Simulation summary

With r2SCAN, we obtain for Sc7CCl12 [R3] a m(C) of -0.07 μB.

With r²SCAN+U, we obtain for Li3MnV(P2O7)2 [P1] a m(Mn) of 4.18 μB and a m(V) of 1.56 μB.

With r2SCAN, we obtain for Nb2Fe3Co [P6_3/mmc] a m(Nb) of -0.09 μB, a m(Fe) of 2.62 μB and a m(Co) of 1.83 μB.

With r2SCAN, we obtain for NiPt3 [Pnma] a m(Ni) of 1.15 μB.